DFT results

Crystal	Space group	Method	Plasma frequency [eV]	rms Fermi velocity ⟨v_F²⟩^(1/2) [×10⁵ m/s]	ρ·λ [×10⁻¹⁶ Ω m²]	ωp,min [eV]	Drude plasma energy (maximum over directions) [eV]	Product of resistivity and electron mean free path along the most favourable axis [×10⁻¹⁶ Ω m²]
BaIr3Ga2	P6/mmm	r2SCAN	5.56	6.66	12.1	3.94	7.86	6.90